First-principles data

* Li2MgGa (P63/mmc): PBE density of states within about 0.2 eV of the Fermi level 0.463 states/eV per atom
* ReWSe₄ (Cm, No. 8): PBE+D3(BJ) shortest distance from Re to its first shell of neighbours 2.493 Å, longest distance from Re to its first shell of neighbours 2.537 Å
* GaInCu₂O₄ (P3̄m1, No. 164): RPBE volume 13.4 Å³ per atom
* Ag2CoSn (Fm-3m): LDA largest spin moment on one atom 0.960 μB
* AlCuNiRh (P4mm, No. 99): PBEsol density 8.588 g/cm³, mean distance to the nearest neighbour 2.482 Å, lattice constant a 2.949 Å, lattice constant c 5.606 Å, mean distance from the Rh site to its 14 nearest neighbours 2.704 Å
* bcc Fe: r2SCAN bulk modulus 182 GPa; vs measured: bulk modulus 173 GPa (single crystal, from single-crystal elastic constants)
* Janus PtSSe (P3m1, No. 156): r2SCAN density of states at the Fermi level 0.089 states/eV per atom
* Ga₂TlP₃ (I4̄m2, No. 119), fixed TlIn₂P₃ cell: HSE03 computed band gap 0.00 eV
* FeCo (C2/m, No. 12): PBE lattice constant a 9.018 Å, lattice constant b 2.827 Å, lattice constant c 8.071 Å, density 8.319 g/cm³, mean distance to the nearest neighbour 2.443 Å, β of the conventional cell 117.0 °; vs measured: FeCo (phase not stated): density 8031 kg/m³
* Al₂GaInN₄ (P3m1, No. 156): GW (G₀W₀@PBEsol) computed smallest direct gap 2.327 eV
* TiPtSi (Pnma), +1.6% biaxial strain in the (001) plane: PET-OMAD-S (machine-learned potential) lowest optical phonon at the zone centre (negative if imaginary) 74.16 cm⁻¹
* CaPbHf2O6 (P4/mmm): SevenNet-l3i5 (machine-learned potential) volume 14.1 Å³ per atom
* TiSiO4 (Cmmm), -1.5% uniaxial strain along [100]: MACE-MPA-0+D3(BJ) (machine-learned potential) energy relative to the unstrained cell 2.838 meV/atom, uniaxial stress, positive in tension -6.706 GPa
* GaIn₃Se₄ (P3m1, No. 156), under uniaxial strain of +0.5% in the [0001] direction: PBE+D3 computed band gap 0.37 eV
* TiCaO₂Cl₂ (Pmm2, No. 25): PBEsol0 computed smallest direct gap 3.487 eV
* SnGe₂O₆ (C222, No. 21): LDA computed smallest direct gap 2.833 eV
* CoFe₃Sb₈O₁₆ (C222, No. 21): r2SCAN magnetic moment 0.04 μB per atom
* ZrSe₂ (P4₂/nmc, No. 137): PBE formation energy -1.08 eV per atom
* LiPF₆ (R3̄, No. 148), +2% (0001) biaxial strain: PBE+D4 electron effective mass 0.87 electron masses
* Zn₃Cu₂MgO₆ (R3, No. 146): SevenNet-l3i5 (machine-learned potential) lowest optical phonon at the zone centre (negative if imaginary) 61.16 cm⁻¹
* Ru₂Cl₃Br₃ (Amm2, No. 38), +2.4% (001) biaxial strain: rVV10 lattice constant a 5.952 Å, lattice constant b 11.07 Å, lattice constant c 6.163 Å, density 4.485 g/cm³, mean distance to the nearest neighbour 2.458 Å, shortest distance from Ru to its first shell of neighbours 2.417 Å
* VNbN2 (P3m1), at 6 GPa: PBE+SOC density of states within about 0.2 eV of the Fermi level 0.522 states/eV per atom, mean Fermi velocity 2.720 10⁵ m/s
* cubic SrZrO3 (Pm-3m): HSE06 computed band gap 4.88 eV
* InGaAsBi (Cm, No. 8): vdW-DF-C09 (remark: doubtful) density of states within about 0.2 eV of the Fermi level 0.057 states/eV per atom